{"compound": "silica", "system": "slab cut parallel to the (001) plane, approx. thickness 9 Å, S instead of the outermost O", "method": "HSEsol", "computed lowest direct bandgap [eV]": 4.102}